At the HSE12 level, MgV₂Cl₆ in C2/m (remark: not the ground state) shows a largest spin moment on one atom of 2.651 μB. According to PBEsol+SOC, the (10-11) surface of U2PN2 in P-3m1 (5.8 Å film) has a largest spin moment on one atom of 1.431 μB and a largest orbital moment on one atom, in size of 1.764 μB. According to r2SCAN meta-GGA, the (101) surface of CaLaCo4As4 in P4/mmm (14.8 Å film) (remark: doubtful: the cells may be in different spin or electronic states, so their differences needn't come from the stated change) has a largest spin moment on one atom of 1.274 μB. At the r2SCAN meta-GGA level, the Nb_Si defect in orthorhombic Ba₂SiO₄ in Pnma (site fraction 1/4) (remark: doubtful: two programs disagree under PBEsol) shows a largest spin moment on one atom of 0.438 μB. At the optPBE-vdW level, a two-dimensional structure of PuBr₃ in Cmcm (1-layer-thick film) shows a largest spin moment on one atom of 5.049 μB. According to r2SCAN meta-GGA, the CaMnFeSi₂(100) surface in I-4m2 (3.8 Å slab) has a largest spin moment on one atom of 3.619 μB. According to PBEsol+U+D3, a slab cut parallel to the (010) plane of CaMgO₂ (thickness of about 9 Å, with substitution of the outermost Mg by Cu) has a largest spin moment on one atom of 0.632 μB. According to DFT-LDA, a neutral H interstitial in AgCN4H4 in P-1 (40-atom cell) (remark: doubtful: differences from other cells or methods may come from unequal k-meshes, smearings or other settings) has a largest spin moment on one atom of 0.264 μB. According to r2SCAN+rVV10, AgFeS₂O₈ in C2/m (remark: not the ground state) has a largest spin moment on one atom of 4.078 μB. At the DFT (PBEsol) level, Y₃MoO₆ in R-3 shows a largest spin moment on one atom of 1.861 μB. According to HISS, the neutral Te_Pd defect (site 3 of 5) in CrPd₁₄Te in P4/mmm (periodic cell with 32 atoms) has a largest spin moment on one atom of 3.699 μB. According to r2SCAN meta-GGA, Y₂VO₅ in C2/c has a largest spin moment on one atom of 0.754 μB. According to DFT (PBEsol), the (110) surface of VGeO4 in I41md (8.9 Å film) has a largest spin moment on one atom of 0.985 μB. At the r2SCAN meta-GGA level, a slab cut parallel to the (001) plane of Ba₂CuP₂O₈ (around 13 Å in thickness) (remark: not the ground state) shows a largest spin moment on one atom of 0.666 μB. According to DFT (PBEsol), the LaIrSbO₆(11-20) surface in P312 (5.3 Å slab) has a largest spin moment on one atom of 0.376 μB. According to PBEsol+SOC, Gd₂SnS₅ in Pbam (remark: doubtful) has a largest spin moment on one atom of 6.727 μB and a largest orbital moment on one atom, in size of 0.038 μB. At the vdW-DF level, CuSiF₆ in P-1 shows a largest spin moment on one atom of 0.742 μB. At the DFT (PBEsol) level, the TlFeBr₃(010) surface in Pnma (5.7 Å slab) shows a largest spin moment on one atom of 3.471 μB. At the DFT (PBEsol) level, the Mo_Ga defect in α-AgGaO₂ (site fraction 1/7) (remark: doubtful: two programs disagree under PBEsol) shows a largest spin moment on one atom of 2.223 μB. At the LDA+U level, MnZnF₄ in P2₁/c (remark: not the ground state) shows a largest spin moment on one atom of 4.678 μB. According to r2SCAN meta-GGA, the TiMnIrSn(110) surface in F-43m (8.7 Å slab) (remark: doubtful) has a largest spin moment on one atom of 4.242 μB. At the mBJ level, FrCrSe₂ in R3m shows a largest spin moment on one atom of 2.900 μB. According to rMS-RPBEl, ilmenite NiTiO₃ (remark: not the ground state) has a largest spin moment on one atom of 1.623 μB. Measurements on it find an ordered moment of 2.2 μB (trigonal, for Ni, 4.2 K). At the r2SCAN+D3(BJ) level, Ge2VF8 in C2/m shows a largest spin moment on one atom of 0.835 μB. According to DFT (PBEsol), the SrMn₂F₆(10-11) surface in P-31m (7.0 Å slab) (remark: doubtful: the result may have an error that comes from the set-up or the analysis) has a largest spin moment on one atom of 4.278 μB. At the SCAN+rVV10 level, RbNiInCl₆ in P312 shows a largest spin moment on one atom of 1.621 μB. At the r2SCAN+rVV10 level, the (110) surface of NaFeGe2O6 in C2/c (13.1 Å film) (remark: not the ground state) shows a largest spin moment on one atom of 4.025 μB. At the DFT (PBEsol) level, scheelite-type GdVO₄ shows a largest spin moment on one atom of 6.886 μB. According to HSE06 hybrid DFT, Ag₂IrF₆ in P-31m has a largest spin moment on one atom of 0.774 μB. At the r2SCAN+rVV10 level, the Fe_Si defect in SiO₂ in I-42d (Fe doping level: 25%) (remark: doubtful: the cells may differ in a second way, such as a distortion that only some of them made, so their differences needn't come from the stated change) shows a largest spin moment on one atom of 3.239 μB. At the r2SCAN meta-GGA level, the As_Co defect in fct CoPt (site fraction 1/16) shows a largest spin moment on one atom of 2.208 μB. According to PBEsol+SOC, Sn₂NiF₆ in P-3 has a largest spin moment on one atom of 1.642 μB and a largest orbital moment on one atom, in size of 0.173 μB.